## HfMoPt₈ (P1̄, no. 2)
PET-MAD-S 1.6 (machine-learned potential) results
E_f: -0.55 eV per atom